Simulation summary

Calculations on tetragonal Lu<sub>7</sub>Zr<sub>3</sub>Sb<sub>7</sub> (P4/nmm, tetragonal) with r2SCAN+rVV10 yield a largest principal value of the plasma frequency tensor of 2.87 eV and a middle plasma frequency divided by the lowest of 5.5.